{"compound": "AlGa4NP4", "space_group": "R3m", "system": "-4.5% biaxial strain in the (0001) plane, other dimensions held", "method": "DFT-HSE06", "computed energy band gap [eV]": 0.8}
{"compound": "GaNbO4", "space_group": "C2/m, monoclinic", "system": "+1.5% isotropic strain within the (001) plane", "method": "DFT-HSE06", "computed energy band gap [eV]": 5.1}
{"compound": "Cu2BiSbS2H4", "space_group": "Amm2", "method": "AM05", "computed energy band gap [eV]": 0.0}
{"compound": "Cu2CaSiS3Se", "space_group": "Cm", "method": "evGW0@r2SCAN", "computed energy band gap [eV]": 2.6}